Computed values

With DFT-r2SCAN, we obtain for NbN on ZnO(000-1) an interface energy of -0.82 J m⁻².
With r2SCAN with HSE06 band edges, we obtain for S on O's site in BaCO3 (Pmmn) (site 4e at 0.25 0.55 0.63, in the growth that favours it most) (remark: further charges may be stable) a midgap formation energy of 1.39 eV.
Calculations on the 193Ir Mössbauer parameters of NpIr2B2C (I4/mmm) with DFT-r2SCAN yield an Ir quadrupole splitting of 6.44 mm/s, a zz component of the Ir electric-field-gradient tensor in its principal axis system of 41.8 ×10²¹ V/m² and a ηQ(Ir) of 0.01.
With r2SCAN+rVV10, we obtain for HgOsO4 (C2/c) a luminous transmittance T_lum for a 10 nm thin film of 82 %.
Calculations on a Va(B) center in YWB4 (Pbam) (Wyckoff position 4h (0.21, 0.81, 0.5)) with DD-RSH-CAM (remark: further charges may be stable) yield a donor level (+1/0) above Ev of 0.12 eV and a donor level (+1/0) below Ec of 0.21 eV.
Calculations on LaAuZn11 (C2/m) with DFT-r2SCAN yield a magnitude of the Au quadrupole coupling constant of 57.1 MHz and a position of the highest-frequency peak in the gold NQR spectrum of 32.9 MHz.
With DFT-r2SCAN, we obtain for Ba2La(CO3)3F (P21/m) (300 K) a frequency below which phonons contribute 90% of κL of 121 cm-1.
Calculations on Ni4PtCu (Cmmm) with r2SCAN with spin–orbit coupling yield a μ_orb of Cu (spins ∥ c) of -0.001 μ_B and a copper orbital moment m_orb for S ∥ a of -0.002 μ_B.